{"formula": "AuSn₄(010) [Ccce]/SrS(100) [Fm3̄m]", "xc": "r2SCAN+rVV10", "remark": "this method failed a lab check: work of separation", "work per unit area to separate the interface into two free surfaces [J m⁻²]": 0.513}
{"formula": "PbF₂(110) [Fm3̄m]/InAs(110) [F4̄3m], lattice match 2", "xc": "r2SCAN+rVV10", "work per unit area to separate the interface into two free surfaces [J m⁻²]": 0.580, "shortest distance across the interface [Å]": 2.15, "interface dipole barrier [eV]": -0.934}
{"formula": "NaMgF₃(010) [Pnma]/TiO₂(101) [I4₁/amd], lattice match 3", "xc": "r2SCAN+rVV10", "work per unit area to separate the interface into two free surfaces [J m⁻²]": 0.866, "shortest distance across the interface [Å]": 2.12, "interface dipole barrier [eV]": -0.891}
{"formula": "NaMgF₃(010) [Pnma]/SrWO₄(001) [I4₁/a]", "xc": "r2SCAN+rVV10", "work per unit area to separate the interface into two free surfaces [J m⁻²]": 1.20, "shortest distance across the interface [Å]": 2.09, "interface dipole barrier [eV]": 0.0478}